Al2GeS (#122) | r²SCAN | CBM effective mass 0.32 m₀
Sc5SiSe2S3 (C2/m) | r²SCAN | crystal density 3.694 g cm⁻³ | mean nearest-neighbor separation 2.630 Å | unit-cell parameter a 11.85 Å | b lattice parameter 5.362 Å | length of lattice vector c 7.510 Å | angle β between the conventional lattice vectors a and c 107.3 °
KAlS2 (#15) | MN12-SX | theoretical VBM–CBM gap 4.02 eV
(11-20) Rb2RhF6 surface (#164), 11.8 Å thick film | r2SCAN+D3(BJ) | IP 6.23 eV
(110) Ti5TaCo4 surface (#123), 4.2 Å thick film | r²SCAN (remark: doubtful) | magnetization M 0.07 μB per atom
Mn3Ru3ZnP4 (P-6m2), Se substituting for P (9-fold site), 1 in 12 | PBEsol+DMFT | largest screened d-shell local moment in the paramagnetic phase 2.468 Bohr magnetons | max. instantaneous d moment 2.934 Bohr magnetons
V2S (P4/nmm), sheet, 2 layers | PBEsol+DMFT | largest screened d-shell local moment in the paramagnetic phase 0.251 Bohr magnetons | max. instantaneous d moment 1.869 Bohr magnetons | effective mass enhancement 1.282
ordered MoSi0.5Ge1.5 (#8), point defect v_Mo⁰ (next to 8 Ge and 2 Si), 36-atom supercell | r²SCAN | electronic density of states near the Fermi level (within about 0.4 eV) 0.170 states/eV per atom
(010) Ti5WGe2Si2 surface (#65), 6.5 Å thick film | r²SCAN | WF 3.89 eV
Ba2PoMnO6 (#225) | TPSS (remark: not the ground state) | theoretical largest energy gap near the Fermi level 1.034 eV | theoretical energy gap between occupied and unoccupied states 1.034 eV
zinc blende MgSe (#216), point defect Ge_Se, 1 in every 27 substituted | r²SCAN | net μ_spin per cell 2 Bohr magnetons | highest spin moment of any atom 0.736 Bohr magnetons
(010) W5Ag3 surface (#71), 11.3 Å thick film | r²SCAN | surface energy γ 2.18 J/m²
(110) TaPt2 surface (#139), 11.9 Å thick film | HSE03+SOC | theoretical VBM–CBM gap 0.00 eV
Hf6TiN7 (#148), point defect N_i⁰, supercell size: 28 atoms, reference: pure elements | HSE06 (remark: doubtful: it includes the strain energy of another functional's geometry) | defect formation energy 3.17 eV
(110) Ta3Mo4Cr surface (#123), 6.7 Å thick film | HSE06 (remark: doubtful: it includes the strain energy of another functional's geometry) | surface energy γ 3.17 J/m²
NbPt3S8 (#164) | r2SCAN+D3(BJ) | compression modulus 45 GPa
MnIr3Al2 (P-3m1), (10-10) surface, 3.7 Å film | MACE-MPA-0 (machine-learned potential) | surface energy γ 2.30 J/m²
ordered ScRu2Ga0.5Al0.5 (#123), point defect v_Sc⁰ (site 2 of 2), supercell size: 32 atoms, reference: pure elements | r²SCAN | defect formation energy 2.29 eV
(11-20) CoNi3Cu2 surface (#156), 6.2 Å thick film | r2SCAN+rVV10 | magnetization M 0.69 μB per atom
Ta2MoPd (#123), point defect W_Mo, 1 in every 8 substituted | r2SCAN+rVV10 (remark: doubtful: it includes the strain energy of another functional's geometry) | ΔE_sub 0.26 eV
NaAcPb2SeS3 (#44) | r²SCAN | CBM effective mass 0.27 m₀
Pt4AgCu5 (#123) | HISS | theoretical VBM–CBM gap 0.00 eV
Ti3RuCu2 (#123), point defect v_Ru⁰, 24-atom supercell | HSE06 (remark: doubtful) | net μ_spin per cell 8.958 Bohr magnetons
(11-20) RbLi2YCl6 surface (#148), 13.0 Å thick film | HISS | CBM depth below vacuum 2.01 eV
Hf2CSe (R3m), Zr substituting for Hf (site 1 of 2), 1 in 14 | r²SCAN | ΔE_sub -0.22 eV
Mg2ScAs2 (#164) | r2SCAN+D3(BJ) | electronic density of states near the Fermi level (within about 0.4 eV) 0.442 states/eV per atom
(11-20) BaAgBi surface (#187), 9.7 Å thick film | HSE06 | IP 3.33 eV
(0001) CaMg3Cu3 surface (#176), 8.4 Å thick film | SG4 | WF 3.44 eV
Pb3SnSSe3 (Cm), (010) surface, 10.6 Å film | HSE06 | mean nearest-neighbor separation 2.735 Å | distance between the top and bottom atomic planes of the slab 8.516 Å | minimum nearest-neighbour distance 2.456 Å
Ta4WTiC6 (P3m1), Nb substituting for Ta (site 2 of 4), 1 in 16 | PET-OMAD-S (machine-learned potential) | ΔE_sub 0.04 eV
HfTaS2Se2 (#12), 2D sheet, 2-layer slab | r2SCAN+D3(BJ) | electronic density of states near the Fermi level (within about 0.2 eV) 0.387 states/eV per atom
Pt4SSe5Te2 (P1), neutral Se interstitial, 24-atom cell | rev-vdW-DF2 | electronic density of states near the Fermi level (within about 0.4 eV) 0.287 states/eV per atom